Computed values

At the r²SCAN level, Sc3Pt7Si4 in C2/m shows a formation energy from the elements of -1.12 eV/atom.
At the r²SCAN level, Li3Ag4CuCd4In8S20 in I-4 shows a formation energy from the elements of -0.77 eV/atom.
According to r²SCAN, NiAs-type PdTe has a formation energy from the elements of -0.35 eV/atom. In the lab, it shows a formation enthalpy of -9 kcal/mol (298 K).
At the r²SCAN level, Sm5NiBi2 in I4/mcm shows a formation energy from the elements of -0.65 eV/atom.
According to HSEsol, Sr2MgHfO5 in Ima2 has a formation energy from the elements of -3.19 eV/atom.
According to r²SCAN+rVV10, Mo8ReS15 in Cm has a formation energy from the elements of -0.75 eV/atom.
At the r²SCAN level, TiSn3 in P42/mnm shows a formation energy from the elements of -0.10 eV/atom.
According to r²SCAN, Tc3NiPd2 in Pmmn has a formation energy from the elements of -0.07 eV/atom.
At the r²SCAN level, SrRhGa4 in Pmma shows a formation energy from the elements of -0.56 eV/atom.
At the r²SCAN level, Cs4La7Th5Ge10Se14 in P1 shows a formation energy from the elements of -1.47 eV/atom.
According to r²SCAN, BaY4Ge5 in Cmcm has a formation energy from the elements of -0.90 eV/atom.
According to r²SCAN+rVV10, K4Ba8SbAs3O4 in P1 has a formation energy from the elements of -1.72 eV/atom.
According to r²SCAN+U+rVV10, Cu2WO4 in I41/amd has a formation energy from the elements of -1.33 eV/atom.
At the GGA-PBEsol level, Ti3Ni2Si in Fd-3m shows a formation energy from the elements of -0.62 eV/atom.
According to r²SCAN, Fe3Co5 in Cmmm has a formation energy from the elements of -0.15 eV/atom.
At the r²SCAN level, ThNiIrGa2 in P4/nmm shows a formation energy from the elements of -0.70 eV/atom.